Simulation summary

At the r²SCAN level, Ce1 Li3 Sb2 (P-3m1, no. 164) (shear strain of +3.6% between the [11-20] and [1-100] directions) shows a strong-absorption edge at α = 10 × 10⁴ cm⁻¹ of 1.367 eV, a 589 nm reflectivity of 40.99 %, a n at 589 nm of 3.815, a k at 589 nm of 1.636, a n at 193 nm of 1.114 and a k at 193 nm of 2.304.
At the r²SCAN level, double perovskite LiLa2RuO6 ((001)-plane biaxial strain: +2.4%) shows a strong-absorption edge at α = 10 × 10⁴ cm⁻¹ of 2.344 eV, a 589 nm reflectivity of 24.48 %, a n at 589 nm of 2.954, a k at 589 nm of 0.111, a n at 193 nm of 2.245 and a k at 193 nm of 1.131.
At the r2SCAN+D3(BJ) level, ScCl3 (scandium(III) chloride) (Pmmn, no. 59) (with the lattice vectors of YCl3) shows a strong-absorption edge at α = 10 × 10⁴ cm⁻¹ of 3.972 eV, a 589 nm reflectivity of 11.18 %, a n at 589 nm of 2.005, a k at 589 nm of 0.000, a n at 193 nm of 1.505 and a k at 193 nm of 1.206.
According to HSE, H2 S1 Sr2 (P-3m1, no. 164) (shear strain of +4.5% between the [1-100] and [0001] directions) has a strong-absorption edge at α = 10 × 10⁴ cm⁻¹ of 4.290 eV, a 589 nm reflectivity of 10.95 %, a n at 589 nm of 1.989, a k at 589 nm of 0.000, a n at 193 nm of 2.396 and a k at 193 nm of 0.885.
At the HSE level, Cu1 F1 Se1 Sr1 (P4/nmm, no. 129) shows a strong-absorption edge at α = 10 × 10⁴ cm⁻¹ of 3.518 eV, a 589 nm reflectivity of 17.23 %, a n at 589 nm of 2.419, a k at 589 nm of 0.000, a n at 193 nm of 2.064 and a k at 193 nm of 1.239.
According to HSE, Rb4NaLiB2P4 (Cm) (on the lattice of K4NaLiB2P4) has a strong-absorption edge at α = 10 × 10⁴ cm⁻¹ of 2.939 eV, a 589 nm reflectivity of 18.11 %, a n at 589 nm of 2.482, a k at 589 nm of 0.000, a n at 193 nm of 1.687 and a k at 193 nm of 1.116.
According to HSE, O8 Pb5 Si1 (P-1, no. 2) has a strong-absorption edge at α = 10 × 10⁴ cm⁻¹ of 3.577 eV, a 589 nm reflectivity of 17.84 %, a n at 589 nm of 2.462, a k at 589 nm of 0.000, a n at 193 nm of 2.040 and a k at 193 nm of 1.484.
At the HSE level, Rb2AgBiF6 (Fm-3m) (on the lattice of Rb2AgYF6) shows a strong-absorption edge at α = 10 × 10⁴ cm⁻¹ of 4.816 eV, a 589 nm reflectivity of 5.004 %, a n at 589 nm of 1.576, a k at 589 nm of 0.000, a n at 193 nm of 1.488 and a k at 193 nm of 0.620.